the gas-phase ion-pair formation e⁻ + B(SiMe3)Cl2 → B(SiMe3)Cl⁺ + Cl⁻ + e⁻ was studied in r2SCAN-D4//ωB97X-D3(BJ) (remark: not checked against measurements), where its reaction threshold energy from thermochemistry at 0 K equals 7.84 eV.